Computed values

Mg6YAg4 (space group P-6m2), neutral vacancy on the magnesium sublattice (4-fold site), simulation box of 33 atoms by DFT (LDA) → DOS within ~0.4 eV of EF 0.421 states/eV per atom
ordered LiZn0.5Cd0.5As (space group P-4m2) by DFT-PBEsol → incompressibility 56 GPa
Li4SrAs2 (space group R-3m), Bi substituting for As, 1 in 14 by TASK → calculated largest eigenvalue gap in the neighborhood of the Fermi level 2.013 eV, calculated energy gap between occupied and unoccupied states 2.013 eV
C54 TiGe2 (space group Fddd), (001) surface, 8.7 Å film by DFT (LDA) → calculated energy band gap 0.00 eV; vs measured: bulk TiGe2 (Fddd): band gap 0 eV (metallic, no gap)
AlIn2Sb3 (space group Imm2) by DFT-PBEsol → formation enthalpy 0.01 eV/atom
NiAu4 (space group I4/m), (110) face, 13.4 Å thin film by DFT-PBEsol → DOS within ~0.2 eV of EF 0.536 states/eV per atom
NbS2 (niobium(IV) sulfide) (space group P-6m2), ultrathin sheet, 1-layer by vdW-DF-C09 → cleavage energy 0.58 J/m^2
Y3NiCu2Al3 (space group P-62m), (10-10) surface, 12.0 Å film by HSEsol → DOS within ~0.2 eV of EF 0.674 states/eV per atom